{"formula": "tetragonal CuGa3La2Zn4", "sg": "P-4m2", "case": "neutral hydrogen in an interstitial position, 30-atom host supercell", "xc": "r2SCAN+SOC", "density of states within about 0.4 eV of the Fermi energy [states/eV per atom]": 0.369}
{"formula": "monoclinic P2Se3", "sg": "P21/c", "xc": "rev-vdW-DF2", "remark": "doubtful: it relaxed to a cell whose proportions differ from the given one's by over 8%", "ΔEf [eV/atom]": -0.03}